In6P4SbAs (space group Cm, monoclinic)
functional: SevenNet-0 (machine-learned potential)
volume: 28.4 Å³ per atom

OsTlCl6 (space group R-3m, rhombohedral)
functional: r2SCAN+rVV10
net moment: 0.00 μB per atom

Al4CN2O (space group I-42m), at 3 GPa
functional: PET-OMAD-S (machine-learned potential)
volume: 10.7 Å³ per atom

TiAs2O6Cl2 (space group P-3, trigonal)
functional: GW (G0W0 from PBEsol)
theoretical smallest direct gap: 5.321 eV